Compound & Symmetry & Functional & Average Bader volume per C atom [Å^3] & Average Bader volume per H atom [Å^3] & Average Bader volume per B atom [Å^3] & Average Bader volume per O atom [Å^3] & Average Bader volume per Br atom [Å^3] & Average Bader volume per F atom [Å^3] \\
\hline
C14H12BBrF4O2 & P-1 & r2SCAN+rVV10 & 10.5 & 6.1 & 1.0 & 14.9 & 24.1 & 16.1 \\